| compound | symmetry | theory | result |
|---|---|---|---|
| CoRh₂TiO₆ | R3 | r2SCAN+U | electron density of states mass 6.0 m_e; effective density of conduction states at 300 K 3.7e+20 per cm³; distance to the next conduction band of its spin 0.21 eV; distance to the conduction bottom of the other spin 0.03 eV; hole mass 3.4 m_e; hole density of states mass 3.3 m_e |
| Cs₂Li₂SiS₄ | P-1 | r2SCAN+rVV10 | electron density of states mass 0.58 m_e; effective density of conduction states at 300 K 1.1e+19 per cm³; distance to the next conduction band 0.63 eV; hole mass 2.8 m_e; hole density of states mass 3.0 m_e; effective density of valence states at 300 K 1.3e+20 per cm³ |
| KBaTaS4 | P21/m | r2SCAN+rVV10 | electron density of states mass 1.6 m_e; effective density of conduction states at 300 K 5.1e+19 per cm³; distance to the next conduction band 0.34 eV; hole mass 1.5 m_e; hole density of states mass 3.8 m_e; effective density of valence states at 300 K 1.9e+20 per cm³ |
| TiC2N6H12F6 | C2/m | r2SCAN+rVV10 | electron density of states mass 45 m_e; effective density of conduction states at 300 K 7.6e+21 per cm³; distance to the next conduction band 0.00 eV; hole mass 2.5 m_e; hole density of states mass 4.4 m_e; effective density of valence states at 300 K 2.3e+20 per cm³ |
| Cs₃KTc₂O₈ | C2/m | r2SCAN | electron density of states mass 2.1 m_e; effective density of conduction states at 300 K 7.8e+19 per cm³; distance to the next conduction band of its spin 0.03 eV; distance to the conduction bottom of the other spin 0.40 eV; hole mass 8.8 m_e; hole density of states mass 5.7 m_e |
| Rb₃AlH₆ | Fm-3m | r2SCAN | electron density of states mass 0.41 m_e; effective density of conduction states at 300 K 6.6e+18 per cm³; distance to the next conduction band 1.83 eV; hole mass 2.7 m_e; hole density of states mass 16 m_e; effective density of valence states at 300 K 1.6e+21 per cm³ |
| C7H13Cl2N3OPt | P-1 | r2SCAN+rVV10 | electron density of states mass 6.1 m_e; effective density of conduction states at 300 K 3.8e+20 per cm³; distance to the next conduction band 0.17 eV; hole mass 12 m_e; hole density of states mass 11 m_e; effective density of valence states at 300 K 8.6e+20 per cm³ |
| VSbO2Cl | P21/m | r2SCAN+U | electron density of states mass 1.3 m_e; effective density of conduction states at 300 K 3.9e+19 per cm³; distance to the next conduction band of its spin 1.21 eV; hole mass 2.9 m_e; hole density of states mass 5.9 m_e; effective density of valence states at 300 K 3.6e+20 per cm³ |
| SrCaZnN2 | I4mm | r2SCAN | electron density of states mass 1.3 m_e; effective density of conduction states at 300 K 3.7e+19 per cm³; distance to the next conduction band 1.39 eV; hole mass 1.1 m_e; hole density of states mass 3.0 m_e; effective density of valence states at 300 K 1.3e+20 per cm³ |
| Li₂BaSrH₆ | Fm-3m | r2SCAN | electron density of states mass 0.87 m_e; effective density of conduction states at 300 K 2e+19 per cm³; distance to the next conduction band 0.58 eV; hole mass 0.41 m_e; hole density of states mass 0.86 m_e; effective density of valence states at 300 K 2e+19 per cm³ |
| Sr3MgRu2O9 | P21/c | r2SCAN | electron density of states mass 5.5 m_e; effective density of conduction states at 300 K 3.3e+20 per cm³; distance to the next conduction band of its spin 0.00 eV; hole mass 4.2 m_e; hole density of states mass 8.6 m_e; effective density of valence states at 300 K 6.4e+20 per cm³ |
| Cd₂Si₂AsP₃ | C2 | r2SCAN | electron density of states mass 0.38 m_e; effective density of conduction states at 300 K 5.8e+18 per cm³; distance to the next conduction band 0.56 eV; hole mass 0.39 m_e; hole density of states mass 0.41 m_e; effective density of valence states at 300 K 6.7e+18 per cm³ |
| Ra₂CePdO₆ | Fm-3m | r2SCAN | electron density of states mass 19 m_e; effective density of conduction states at 300 K 2.2e+21 per cm³; distance to the next conduction band 0.00 eV; hole mass 3.7 m_e; hole density of states mass 12 m_e; effective density of valence states at 300 K 1e+21 per cm³ |
| Sr₃InAlO₆ | R-3c | r2SCAN | electron density of states mass 0.41 m_e; effective density of conduction states at 300 K 6.6e+18 per cm³; distance to the next conduction band 1.48 eV; hole mass 5.0 m_e; hole density of states mass 15 m_e; effective density of valence states at 300 K 1.4e+21 per cm³ |
| LuWO₄ | P2/c | r2SCAN+U | electron density of states mass 4.5 m_e; effective density of conduction states at 300 K 2.4e+20 per cm³; distance to the next conduction band of its spin 0.47 eV; hole mass 1.7 m_e; hole density of states mass 1.7 m_e; effective density of valence states at 300 K 5.6e+19 per cm³ |
| CaMg2Ti2O7 | Imm2 | r2SCAN | electron density of states mass 3.6 m_e; effective density of conduction states at 300 K 1.7e+20 per cm³; distance to the next conduction band 0.51 eV; hole mass 1.8 m_e; hole density of states mass 5.0 m_e; effective density of valence states at 300 K 2.8e+20 per cm³ |
| Gd₃BiO₃ | C2/m | r2SCAN | electron density of states mass 3.2 m_e; effective density of conduction states at 300 K 1.5e+20 per cm³; distance to the next conduction band of its spin 0.03 eV; hole mass 0.34 m_e; hole density of states mass 1.6 m_e; effective density of valence states at 300 K 5.2e+19 per cm³ |
| hannebachite (Ca₂(SO₃)₂·H₂O) | - | r2SCAN | electron density of states mass 4.6 m_e; effective density of conduction states at 300 K 2.5e+20 per cm³; distance to the next conduction band 0.00 eV; hole mass 6.3 m_e; hole density of states mass 7.5 m_e; effective density of valence states at 300 K 5.1e+20 per cm³ |
| BiZnIn₂O₆ | R3 | r2SCAN | electron density of states mass 1.3 m_e; effective density of conduction states at 300 K 3.9e+19 per cm³; distance to the next conduction band of its spin 2.61 eV; hole mass 4.0 m_e; hole density of states mass 5.1 m_e; effective density of valence states at 300 K 2.9e+20 per cm³ |
| (NO₂)OsF₆ | Cmmm | r2SCAN+rVV10 | electron density of states mass 11 m_e; effective density of conduction states at 300 K 8.9e+20 per cm³; distance to the next conduction band of its spin 0.03 eV; hole density of states mass 36 m_e; effective density of valence states at 300 K 5.3e+21 per cm³; distance to the next valence band of its spin 0.00 eV |
| CsAs₄O₆Br | P6/mmm | r2SCAN+rVV10 | electron density of states mass 0.48 m_e; effective density of conduction states at 300 K 8.3e+18 per cm³; distance to the next conduction band 0.10 eV; hole mass 1.2 m_e; hole density of states mass 4.3 m_e; effective density of valence states at 300 K 2.2e+20 per cm³ |
| CuMgPu2O8 | Cmmm | r2SCAN | electron density of states mass 1.2 m_e; effective density of conduction states at 300 K 3.2e+19 per cm³; distance to the next conduction band of its spin 0.61 eV; distance to the conduction bottom of the other spin 1.23 eV; hole mass 2.2 m_e; hole density of states mass 3.6 m_e |
| C6H14O9 | C2/c | r2SCAN+rVV10 | electron density of states mass 9.3 m_e; effective density of conduction states at 300 K 7.1e+20 per cm³; distance to the next conduction band 0.00 eV; hole mass 6.2 m_e; hole density of states mass 5.5 m_e; effective density of valence states at 300 K 3.3e+20 per cm³ |
| TbCoO3 | Pnma | r2SCAN+U | electron density of states mass 3.0 m_e; effective density of conduction states at 300 K 1.3e+20 per cm³; distance to the next conduction band 0.00 eV; hole mass 6.2 m_e; hole density of states mass 18 m_e; effective density of valence states at 300 K 2e+21 per cm³ |
| Li4CaB10O16(OH)4 | Pnc2 | r2SCAN | electron density of states mass 0.81 m_e; effective density of conduction states at 300 K 1.8e+19 per cm³; distance to the next conduction band 0.75 eV; hole mass 5.9 m_e; hole density of states mass 4.3 m_e; effective density of valence states at 300 K 2.2e+20 per cm³ |
| Y₃SeBr₇ | P3m1 | r2SCAN+rVV10 | electron density of states mass 2.6 m_e; effective density of conduction states at 300 K 1.1e+20 per cm³; distance to the next conduction band 0.00 eV; hole mass 3.5 m_e; hole density of states mass 5.6 m_e; effective density of valence states at 300 K 3.3e+20 per cm³ |
| Tl₂TeO₂F₄ | C2/m | r2SCAN+rVV10 | electron density of states mass 1.2 m_e; effective density of conduction states at 300 K 3.1e+19 per cm³; distance to the next conduction band 2.20 eV; hole mass 2.1 m_e; hole density of states mass 4.9 m_e; effective density of valence states at 300 K 2.7e+20 per cm³ |
| Sr₂ErNpN₄ | P2/m | r2SCAN | electron density of states mass 0.56 m_e; effective density of conduction states at 300 K 1.1e+19 per cm³; distance to the next conduction band of its spin 0.30 eV; hole mass 2.0 m_e; hole density of states mass 3.7 m_e; effective density of valence states at 300 K 1.8e+20 per cm³ |
| P₄O₇Se | P-1 | r2SCAN+rVV10 | electron density of states mass 2.7 m_e; effective density of conduction states at 300 K 1.1e+20 per cm³; distance to the next conduction band 0.07 eV; hole mass 4.0 m_e; hole density of states mass 4.0 m_e; effective density of valence states at 300 K 2e+20 per cm³ |
| barite-type barium chromate(VI) | - | r2SCAN | electron density of states mass 11 m_e; effective density of conduction states at 300 K 9.4e+20 per cm³; distance to the next conduction band 0.00 eV; hole mass 5.1 m_e; hole density of states mass 9.7 m_e; effective density of valence states at 300 K 7.6e+20 per cm³ |
| Rb2W2O3(O2)4·3H2O | P-1 | r2SCAN | electron density of states mass 22 m_e; effective density of conduction states at 300 K 2.6e+21 per cm³; distance to the next conduction band 0.00 eV; hole density of states mass 20 m_e; effective density of valence states at 300 K 2.3e+21 per cm³; distance to the next valence band 0.16 eV |
| Cs2LiAlAs2 | Ibam | r2SCAN+rVV10 | electron density of states mass 0.85 m_e; effective density of conduction states at 300 K 2e+19 per cm³; distance to the next conduction band 0.42 eV; hole mass 2.4 m_e; hole density of states mass 5.3 m_e; effective density of valence states at 300 K 3.1e+20 per cm³ |